When Zr substituting for Y in YPdSn [P-62m] (16.7% Zr) is calculated with r²SCAN+SOC, the D(E) averaged from about 0.4 eV below to about 0.4 eV above EF is 0.347 states/eV per atom. When the (110) surface of CsRb4Br5 [I4/mmm] (10.4 Å film) is calculated with vdW-DF-C09, the CBM depth below vacuum is 1.1 eV. When Pt3Zn2Si [R-3m] is calculated with r2SCAN, the isotropic shear modulus μ (Hill approximation) is 50.43 GPa, the isotropic Young's modulus in the Voigt–Reuss–Hill (VRH) scheme is 138.4 GPa, the elastic tensor component C11 is 278.6 GPa, the elastic tensor component C12 is 129.6 GPa, the elastic tensor component C13 is 122.8 GPa and the elastic tensor component C33 is 325.2 GPa. We ran r²SCAN+D3(BJ)-ATM+SOC on TaNbRu [Fmm2] (remark: doubtful: the average over energy may be far from the value at the Fermi level itself, and can even change the other way) and found that its D(E) averaged from about 0.4 eV below to about 0.4 eV above EF is 0.812 states/eV per atom. When Zn3Au2Ni [P4/mmm] is calculated with PBEsol, the elastic tensor component C33 is 163.7 GPa, the elastic tensor component C44 is 65.52 GPa and the isotropic Poisson ratio (VRH) is 0.414. When Ru3CoV4 [Im-3m] is calculated with r²SCAN+rVV10, the E_form is -0.3 eV atom⁻¹. When Hf2ZrTiO8 [P-42m] is calculated with r2SCAN, the a is 5.055 Å and the c-axis length is 5.064 Å. When the (100) facet of SnGa2AuSr [Imm2] (8.7 Å thick) is calculated with r2SCAN, the calculated energy band gap is 0.0 eV. When VTiO4 [Imm2] is calculated with r2SCAN, the magnetic moment is 0.2 μB per atom. When InZrSb2 [Amm2] is calculated with PBEsol, the frequency of the lowest Γ-point optical mode (negative values denote imaginary frequencies) is 62.76 cm^-1. When the (001) facet of TlPO3 [P21/c] (6.0 Å thick) is calculated with HSE12s, the E_vac − E_VBM is 7.7 eV. We ran PBEsol on the (100) surface of CsTaSBr4 [C2] (16.9 Å film) and found that its calculated lowest direct band-gap energy E_dir is 2.108 eV. When As substituting for Se (site 1 of 5) in TaW3Se5Te3 [P3m1] (1 in 15) is calculated with rev-vdW-DF2, the D(E) averaged from about 0.4 eV below to about 0.4 eV above EF is 0.366 states/eV per atom. When a neutral Te vacancy (site 2 of 4) in HfSnS2Te2 [P3m1] (36-atom cell) is calculated with MS-B86bl, the D(E) averaged from about 0.4 eV below to about 0.4 eV above EF is 0.382 states/eV per atom. We ran HSE06 on the Vac_Hg^0 defect (next to 4 S) in Zn5Hg3S4Te4 [Pm] (32-atom cell, chemical potentials of the pure elements) (remark: doubtful: it includes the strain energy of another functional's geometry) and found that its formation enthalpy is 2.5 eV. When the (11-20) facet of NiCo2Ru [P-6m2] (3.8 Å thick) is calculated with HSE06 (remark: doubtful: the run may have ended in a false, metastable or unconverged electronic or spin state), the maximum local spin moment is 2.349 μB. We ran r2SCAN on PtMnBaO6 [P312] and found that its magnetic moment is 0.1 μB per atom. When the Ir_Ru defect in B20 RuGe (1 in every 16 substituted) is calculated with PBEsol, the substitution energy is 0.3 eV. When the H_i^0 defect in Bi2ZnSc6 [P-62m] (27-atom cell, chemical potentials of the pure elements) is calculated with MACE-MPA-0 (machine-learned potential), the formation enthalpy is -0.9 eV. When a 2D sheet of ordered Sn0.5Ge0.5Te [R3m] (number of layers: 1) is calculated with HSE06 (remark: doubtful), the E_vac − E_VBM is 5.0 eV. When CsSiTe3 [Cc] is calculated with r2SCAN, the a is 8.575 Å, the cell parameter along the b axis is 14.15 Å and the c-axis length is 13.59 Å. We ran PBEsol on the (001) facet of Al6CuRh5 [Immm] (12.8 Å thick) and found that its D(E) averaged from about 0.2 eV below to about 0.2 eV above EF is 0.375 states/eV per atom. We ran r²SCAN+D3(BJ) on TiOBr [Pmmn] and found that its D(E) averaged from about 0.4 eV below to about 0.4 eV above EF is 0.497 states/eV per atom. We ran rev-vdW-DF2 on a sheet of SnBr2 [P-3m1] (2 layers) and found that its energy of cleavage is 0.2 J/m^2. When the (100) facet of AuNa3O2 [P42/mnm] (4.8 Å thick) is calculated with HSE06, the surface formation energy is 0.5 J/m^2. We ran r2SCAN on ordered Cd0.2Hg0.8Se [I-4] and found that its a is 9.775 Å, its c-axis length is 6.182 Å, its mass density is 7.364 g/cm³, its ⟨dNN⟩ is 2.670 Å and its mean nearest-neighbour (NN) distance of selenium for a coordination number of 4 is 2.677 Å. We ran HSE06 on the Va_Ga^0 defect in Ga2CuV [P4/mmm] (supercell size: 32 atoms) and found that its D(E) averaged from about 0.4 eV below to about 0.4 eV above EF is 0.301 states/eV per atom. We ran HSE06 on chalcopyrite ZnGeSb2 and found that its E_form is -0.1 eV atom⁻¹. When the Hf_Ni^0 defect in Al2Cu2NiRhHf2 [P-4m2] (supercell size: 32 atoms) is calculated with r2SCAN, the average outward movement of the atoms coordinating the defect site is 0.117 Å and the largest host-atom relaxation distance is 0.143 Å. We ran PET-OMat-S (machine-learned potential) on the Ti_Sc defect in ScSrSb [P4/nmm] (1 in every 8 substituted) and found that its substitution energy is 0.6 eV. We ran OFR2 on beta-Cr2N and found that its D(E) averaged from about 0.4 eV below to about 0.4 eV above EF is 1.081 states/eV per atom. When the Pt_Mo defect in MoO3-II (with 25% platinum) is calculated with rVV10 (remark: doubtful: the moment doesn't fit the electron count, so bands are partly filled on this k-mesh), the net spin magnetisation per cell is 1.68 μB and the maximum local spin moment is 0.833 μB.